formula  system  method  remark  stretched C-H bond length in the TS geometry (bond breaking) [Å]  imaginary frequency of the transition state (magnitude, rigid slab) [cm^-1]  net QTAIM charge on the adsorbate in the transition state [e]  zero-point energy correction to the forward activation energy [eV]
reaction Ir(cod)(Cp)* → Ir(cyclo[CCH2CH2CHCHCH2CH2CH])(Cp)* + H* on Ir(211) precovered with 1.6 (Cp) per nm²  1.82 nm² cell, cod: 1,5-cyclooctadiene  rev-vdW-DF2  the barrier may be far too high, as the path may not begin at the reactant's lowest pose  1.48  611  -0.21  -0.18
reaction MoCp(CO)2(NO)* → Mo(cyclo[CCHCHCHCH])(CO)2(NO)* + H* on Mo(321) precovered with 10.8 NH per nm²  in-plane cell area 1.67 nm²  rev-vdW-DF2  the barrier may be far too high, as the path may not begin at the reactant's lowest pose  1.33  783  -1.55  -0.17